At the rev-vdW-DF2 level, SiHCl3 adsorbed on Si-terminated MnP-type RhSi(011) (axes b < a < c) precovered with 3.8 CH2CHCH2 per nm² (1.58 nm² cell) (remark: this method missed its lab check on clean surfaces; the layer has a lower arrangement that the search missed) shows an adsorption energy (negative if bound) of -0.52 eV. According to r2SCAN+rVV10//rev-vdW-DF2, Ir(cyclo[CCH2CH2CHCHCH2CH2CH])(ethylcyclopentadienyl)* → Ir(ethylcyclopentadienyl)* + cyclo[CCH2CH2CHCHCH2CH2CH]* on the Ir(211) surface (remark: the same calculation in rev-vdW-DF2 missed its lab check; an adsorbate's ring lies on the surface, and has nearly left its metal; the saddle has no imaginary mode on a rigid slab) has an activation barrier from the adsorbed reactant of 0.18 eV. At the collision-limit rate theory on ωB97M-V//ωB97X-D3(BJ) level, the gas-phase ligand-exchange reaction BH(CH3)2 + AlH3 → BH2CH3 + AlH2(CH3) (remark: not checked against measurements; no saddle was found, and the real rate may be far lower; the pair may be trapped as a complex) shows a log10 of an upper bound on the rate constant in cm³ molecule⁻¹ s⁻¹ (100 °C, high-pressure limit) of -9.8, a log10 of an upper bound on the rate constant in cm³ molecule⁻¹ s⁻¹ (200 °C, high-pressure limit) of -9.6, a log10 of an upper bound on the rate constant in cm³ molecule⁻¹ s⁻¹ (300 °C, high-pressure limit) of -9.4 and a log10 of an upper bound on the rate constant in cm³ molecule⁻¹ s⁻¹ (400 °C, high-pressure limit) of -9.3. At the PBEsol on HSE06 geometries level, P on Si's site next to Ti on Hf's site in HfSiO4 (I41/amd) (charge -1, spin 1, about Cs symmetry, nucleus: O with 1 P at 1.51 Å and 1 Hf at 2.13 Å, 2.73 Å from the atom with the most spin) shows an isotropic ¹⁷O hyperfine coupling a of -16.5 MHz, an axial ¹⁷O hyperfine coupling b (A∥ = a + 2b) of -0.87 MHz, a quadrupole coupling eQVzz/h of ¹⁷O of -5.58 MHz and a net spin on the atom (in its Voronoi cell) of 0.025 electrons. According to r2SCAN-D4//ωB97X-D3(BJ), the complex formed between RuF5 and CH3 prior to the gas-phase abstraction yielding RuF4 and CH3F (quintet) (remark: not checked against measurements) has an enthalpy at 298 K relative to the separated reactants of -95.9 kJ/mol. According to HSE06, polar orthorhombic HfO2 (space group Pca2_1) with 6.25% of the cations replaced by Sr and 12.5% by Nb (stress-free, one quasi-random Hf26Nb4Sr2O64 cell) (remark: not checked against measurements) has a mean optical permittivity of 4.53. According to PBEsol ΔSCF on r2SCAN geometries, boron on the nitrogen site paired with a carbon atom occupying a nitrogen lattice site (B_{N}–C_{N}) in hexagonal boron nitride (at the measured lattice, charge +3, atom: C with 4 B at 1.54 to 1.59 Å, part of the defect) (remark: such values missed their lab check) has a core-level C 1s binding-energy shift (relative to C on N's site at charge -1) of 5.89 eV. At the PBEsol level, SiO2 (P41212) (α-cristobalite structure, in tension along [001], other stresses relaxed) (remark: not checked against measurements; in r2SCAN an instability sets in before the peak) shows an engineering tensile strain at the peak stress of 47.5 %. According to DD-RSH-CAM, vanadium (V, which isn't a vacancy) on Ga's site in Ga3AlP4 (P-43m) (an ordered alloy) (remark: less sure for a partly filled d or f shell; this method missed its lab check) has a transition level above valence band (0/-1) of 1.65 eV and a transition level below conduction band (0/-1) of 0.72 eV. According to rev-vdW-DF2, the band of the symmetric Si-C stretch of CH3 bonded to Si (one mode per cell) at the reacting site after the step SiMe3(NMe2) → SiMe3* + NMe2* on Ga2O3(010) (β phase, clean surface) (1.4 nm² cell) (remark: not checked against measurements; the product may have lower forms) has an infrared intensity (per cell, field normal to the surface) of 1.1 km/mol. At the harmonic transition-state theory on optB88-vdW//rev-vdW-DF2 level, the reaction chd* → cyclo[CH2CHCHCHCHCH]* + H* on Al/Ru-terminated RuAl(110) (chd: 1,3-cyclohexadiene) (remark: the same calculation in rev-vdW-DF2 missed its lab check on barriers) shows a log10 of the forward rate constant in s⁻¹ (200 °C) of 10.4, a log10 of the forward rate constant in s⁻¹ (300 °C) of 10.8, a log10 of the forward rate constant in s⁻¹ (400 °C) of 11.0, a log10 of the backward rate constant in s⁻¹ (300 °C, per site at unit coverages) of 6.8 and a log10 of the reaction probability per collision from the gas (300 °C) of 0.0. At the r²SCAN level, F on O's site in amorphous Ga-Zn oxide (Ga:Zn = 2:1) (mean over sites) (remark: a learned potential made the glass; not checked against measurements) shows a transition level below conduction band (+1/-1) of -0.49 eV. At the r²SCAN level, an O atom (bonded to 1 In and 3 Zn; 3.64 Å from the defect) at interstitial H (charge +1; as a hydroxyl; nearest metals Zn at 2.4 Å, Zn at 2.4 Å, Zn at 2.5 Å, Zn at 2.5 Å and In at 3.0 Å) in amorphous oxide of In and Zn in the atomic ratio 1:3 (remark: such values missed their lab check; a learned potential made the glass; includes a lasting rearrangement of the glass; the sign means little, as η is near 1) shows a quadrupole coupling C_Q of ¹⁷O of 1.62 MHz and a field-gradient asymmetry η of 1. According to CCSD(T)//ωB97X-D3(BJ), Sn(NH2)3Cl + NH3 → Sn(NH2)4 + HCl (gas-phase protonolysis) has a reaction enthalpy at 298 K of 87.6 kJ/mol. According to optB88-vdW//rev-vdW-DF2, Al(C2H5)3* → Al(C2H5)2* + C2H5* on the (110) face of NiAl, Al/Ni-terminated, with 2.4 acac nm⁻² preadsorbed (1.64 nm² cell, acac: acetylacetonate) (remark: the same calculation in rev-vdW-DF2 missed its lab check on clean surfaces' barriers; it binds differently on the clean surface; the clean surface's cell may differ in width) has an energy of the transition state less that on the clean surface, both relative to the gas of 1.01 eV. According to rev-vdW-DF2//r2SCAN+rVV10, the etch reaction CdF2(s) + C2H6(g) → CdF(C2H5)(g) + HF(g) of CdF2(s) (Fm-3m) (remark: only r2SCAN+rVV10 has a lab check's verdict) has an overall reaction energy per atom removed of 2.98 eV. According to PBEsol on HSE06 geometries, Se on O's site in monoclinic ZrO2 (P21/c) (charge -1, spin 1/2, on the O site with 3 Zr at a mean 2.09 Å, about C1 symmetry) has a net spin on all the O atoms of 0.30 electrons, a net spin on all the Se atoms of 0.01 electrons and a net spin on all the Zr atoms of 0.69 electrons. According to RPBE, Si dangling bond back-bonded to one Ge, one O and one Si near the interface of HfO2/SiO2 on Si0.5Ge0.5(001) pseudomorphically strained to Si (0.4 Å into the Si0.5Ge0.5 from interface 4, the lower (001) face of Si0.5Ge0.5 against SiO2, total charge 0, reaction: Si• + H2O → Si-OH + H) (remark: one path at one site in one model; the released atom ends up bonded, not free; not checked against measurements) has an energy of the initial state relative to the neutral dangling bond alone and H2O in the gas of -0.72 eV and an energy of the final state relative to the neutral dangling bond alone and H2O in the gas of -0.83 eV. At the r2SCAN+rVV10 level, a Si atom (in Cl3Si; bonded to 3 Cl, and to O of the surface) of the adsorbed product of the step SiCl4 → SiCl3* + Cl* on pristine (-111) facet of m-HfO2 (coverage 0.76 per nm²) (remark: the product may have lower forms) shows a shortest bond length Si-Cl of 2.02 Å, a longest bond length Si-Cl of 2.09 Å, a bond length Si-O (to the surface) of 1.60 Å and a height above the adsorbate-free surface's top heavy atom of 1.6 Å. At the rev-vdW-DF2 level, the reaction Al(Me-amd)Cl2* → AlCl2* + Me-amd* on Al/Cu-terminated θ-CuAl2(101) (Me-amd: N,N'-dimethylacetamidinate) (remark: this method puts whole depositions too far uphill) shows a reaction energy (each species adsorbed separately) of 0.44 eV. At the PBEsol on r2SCAN geometries level, Ge on Mo's site in Mo2C (Pbcn) (remark: not checked against measurements) shows a solution energy (against bulk Ge and bulk Mo) of 2.75 eV. According to HSE06, oxygen interstitial close to the amorphous HfO2/amorphous In3GaZn2O8 interface (4.3 Å into the amorphous In3GaZn2O8 from interface 2, bonded to 2 In + 2 Zn at charge +2, bonded to 3 In + 1 Zn at charge -2) (remark: one site in one model; the defect moves or rebonds away from this site; this method missed its lab check) has an isotropic O-17 hyperfine coupling of the atom with the most spin (charge state +1) of -50.5 MHz. According to B3LYP-D4/C-PCM with no outer waters, the aqueous [Sn(H3SiO4)(OH)(H2O)2] complex (seesaw, singlet, ligand bound by 1 O, protonated at O ×3; ligand, in any protonation state: silicate) has a O-H bond length of the most positive H of 0.972 Å, a zero-point energy of 285.2 kJ/mol and a coordination number of Sn of 4. According to r2SCAN on PBEsol geometries, amorphous Ru50Zr50 (melt-quenched) (remark: a learned potential made the glass) has a rough share of the projected density of states at the Fermi level (on Ru) of 68 % and a rough share of the projected density of states at the Fermi level (on Zr) of 32 %. According to ωB97X-D3(BJ), the post-reaction complex of the gas-phase protolysis WOF4 + HBr → WOBrF3 + HF (singlet) has a H-F distance (bond that the reaction forms) of 0.94 Å and a H-F Mayer bond order (bond that the reaction forms) of 0.91. According to r2SCAN+rVV10 on rev-vdW-DF2 geometries, an ordered monolayer of the carboxylic acid C12H24O2 (R-COOH → RCOO* + H*, R = undecyl, H* on a surface anion) on clean GaN(10-10) (4.06 molecules per nm², 2 per cell) (remark: this kind of calculation missed its lab check; such changes were mostly too negative) has a change in work function on coating (the step in the vacuum level, with no band bending) of -0.79 eV. At the r2SCAN ΔSCF on r2SCAN+rVV10 geometries level, a surface Cu atom (bonded to 9 Cu, and to N of the adsorbate; 0.1 Å above the adsorbate-free surface's top heavy atom; one of 2 alike) beside the adsorbed product of the step NH2* → NH* + H* (earlier: NH2 is adsorbed alone) on bare Cu(111) (coverage 1.14 per nm²) (remark: the product may have lower forms) shows a core-level Cu 2p3/2 binding energy (from the Fermi level, calibrated to one measured line) of 932.55 eV, a core-level Cu 2p3/2 binding-energy shift (relative to the substrate's own line) of -0.25 eV, an initial-state part of the Cu 2p3/2 shift (relative to the substrate's own line) of 0.04 eV and a final-state (screening) part of the Cu 2p3/2 shift (relative to the substrate's own line) of -0.29 eV. At the r²SCAN level, an O atom (bonded to 1 In, 1 Ga and 2 Zn; 3.07 Å from the defect) at an O vacancy (charge +2; the missing O was bonded to 2 In and 1 Zn; nearest metals In at 2.3 Å, In at 2.5 Å, Zn at 2.8 Å, Ga at 2.9 Å and Ga at 3.0 Å) in amorphous oxide with a metal composition of In:Ga:Zn = 2:1:3 (remark: not checked against measurements; a learned potential made the glass; without the cell's charged background, about 0.2 eV higher per unit of positive charge; with the core hole its sign may differ) shows an initial-state O 1s binding-energy shift (relative to its element's mean in the defect-free film) of 0.77 eV and an initial-state O 1s binding-energy shift (relative to the same atom without the defect) of 0.20 eV. According to r2SCAN+rVV10 on r2SCAN geometries, (111) cleavage of SrTiO3 (strontium titanate) (Pm-3m) (cubic perovskite structure, with a stepped cut in a cell of 5.52 × 9.57 Å) (remark: not checked against measurements; in r2SCAN the structure is unstable, or nearly so, even before it's strained; may depend on the slab's thickness) has a relaxed work of separation (both faces together, for the lowest structure found in r2SCAN) of 3.28 J/m². According to r2SCAN+rVV10//rev-vdW-DF2, the reaction NiCl2* → NiCl* + Cl* on Ni-terminated δ-Ni2Si(100) (axes b < a < c) precovered with 5.7 Cl per nm² (1.05 nm² cell) (remark: the same calculation in rev-vdW-DF2 missed its lab check on clean surfaces' barriers; the saddle has no imaginary mode on a rigid slab) has an energy of the transition state relative to the gas-phase reactant of -2.43 eV and an energy of the transition state less that on the clean surface, both relative to the gas of 1.04 eV. According to PBEsol ΔSCF on r2SCAN+rVV10 geometries, a surface Ta atom (bonded to H and 10 Ta; level with the adsorbate-free surface's top heavy atom) beside reacted SiMe2(NMe2)2 (split into C4H12NSi (on Ta), C2H5N (on Ta) and H (on Ta)) on bare Ta(110) (coverage 0.81 per nm²) (remark: its lab check passed, but had no case like this; other products may be lower) has a core-level Ta 4f7/2 binding energy (from the Fermi level, calibrated to one measured line) of 21.89 eV and a core-level Ta 4f7/2 binding-energy shift (relative to the substrate's own line) of 0.32 eV. According to harmonic transition-state theory on r2SCAN+rVV10//rev-vdW-DF2, the reaction AlH3(N(CH3)3)* → AlH2(N(CH3)3)* + H* on Al-terminated Al3Ti(110) precovered with 17.9 Ti per nm² (1.4 nm² cell) (remark: the same calculation in rev-vdW-DF2 missed its lab check on clean surfaces' barriers; may include the slab's own magnetism; the program warned about an electronic state; an adsorbed state may be short-lived; it may split as it lands; the surface itself rearranges; may be too fast, as any rise to the separated fragments isn't counted) has a log10 of the forward rate constant in s⁻¹ (200 °C) of 13.0, a log10 of the forward rate constant in s⁻¹ (300 °C) of 13.1 and a log10 of the forward rate constant in s⁻¹ (400 °C) of 13.1.